Calculated properties

| Compound | Space group | Method | Result |
|---|---|---|---|
| AgScHf2S6 | P-31m | r2SCAN+rVV10 | formation energy -1.7 eV/atom |
| Cs2Ca2BiSb | Pmma | r2SCAN+rVV10 | bulk modulus 19 GPa |